First-principles data

compound  case  functional  remark  highest harmonic wavenumber of H [cm-1]  Bader charge of H [e]
amorphous tin zinc oxide (Sn:Zn = 2:1 in atomic ratio) with interstitial hydrogen  charge -1, with H bonded to Sn at 1.76 Å, and 2.49 Å from the nearest O  r²SCAN  a learned potential made the glass; this method's wavenumbers just missed their lab check  1697  -0.40
amorphous indium tin oxide (In:Sn = 9:1 in atomic ratio) with interstitial hydrogen  charge -1, with H bonded to In at 1.82 Å, In at 1.92 Å, and 2.38 Å from the nearest O  r²SCAN  a learned potential made the glass; this method's wavenumbers just missed their lab check  1477  -0.40
hydrogen interstitial (H_i) in a-In-Hf-Zn-O with In:Hf:Zn = 3:1:2  charge -1, with H bonded to In at 1.87 Å, In at 1.88 Å, and 2.48 Å from the nearest O  r²SCAN  a learned potential made the glass; this method's wavenumbers just missed their lab check  1558  -0.43
amorphous indium tungsten oxide (In:W = 14:1 in atomic ratio) with interstitial hydrogen  charge -1, with H bonded to In at 1.79 Å, In at 2.20 Å, In at 2.43 Å, and 2.43 Å from the nearest O  r²SCAN  a learned potential made the glass; this method's wavenumbers just missed their lab check  1596  -0.42
amorphous indium magnesium oxide (In:Mg = 5:1 in atomic ratio) with interstitial hydrogen  charge -1, with H bonded to In at 1.90 Å, In at 1.97 Å, In at 2.29 Å, and 2.40 Å from the nearest O  r²SCAN  a learned potential made the glass; this method's wavenumbers just missed their lab check  1425  -0.46
interstitial H in amorphous Ga-Sn-Zn oxide (Ga:Sn:Zn = 1:2:4)  charge -1, with H bonded to Zn at 1.76 Å, Sn at 1.77 Å, and 2.50 Å from the nearest O  r²SCAN  a learned potential made the glass; this method's wavenumbers just missed their lab check  1812  -0.41
interstitial H in amorphous In-Sn-Zn oxide (In:Sn:Zn = 1:1:1)  charge -1, with H bonded to Zn at 1.56 Å, Sn at 1.95 Å, and 2.46 Å from the nearest O  r²SCAN  a learned potential made the glass; this method's wavenumbers just missed their lab check  1872  -0.42
hydrogen-occupied oxygen vacancy (one H) in a-In-W-Zn-O, metal atomic ratio In:W:Zn = 3:1:2  charge -1, with H bonded to W at 1.75 Å, In at 2.26 Å, In at 2.30 Å, In at 2.40 Å, and 2.34 Å from the nearest O  r²SCAN  a learned potential made the glass; this method's wavenumbers just missed their lab check  1746  -0.45
amorphous indium hafnium oxide (In:Hf = 5:1 in atomic ratio) with interstitial hydrogen  charge -1, with H bonded to In at 1.74 Å, In at 2.26 Å, and 2.51 Å from the nearest O  r²SCAN  a learned potential made the glass; this method's wavenumbers just missed their lab check  1719  -0.42
H-occupied O vacancy in amorphous In-Y oxide with In:Y = 5:1  charge -1, with H bonded to In at 1.81 Å, In at 2.00 Å, and 2.47 Å from the nearest O  r²SCAN  a learned potential made the glass; this method's wavenumbers just missed their lab check  1595  -0.45
hydrogen-occupied oxygen vacancy (one H) in a-In-Al-Zn-O, metal atomic ratio In:Al:Zn = 3:1:2  charge +1, with H bonded to Zn at 1.78 Å, In at 1.82 Å, and 2.60 Å from the nearest O  r²SCAN  a learned potential made the glass; this method's wavenumbers just missed their lab check  1629  -0.44
H-occupied O vacancy in amorphous In-Ge oxide with In:Ge = 5:1  charge -1, with H bonded to In at 1.81 Å, In at 2.10 Å, In at 2.43 Å, and 2.60 Å from the nearest O  r²SCAN  a learned potential made the glass; this method's wavenumbers just missed their lab check  1524  -0.48
H-occupied O vacancy in amorphous In-La oxide with In:La = 5:1  charge +1, with H bonded to In at 1.97 Å, In at 2.12 Å, and 2.64 Å from the nearest O  r²SCAN  a learned potential made the glass; this method's wavenumbers just missed their lab check  1212  -0.53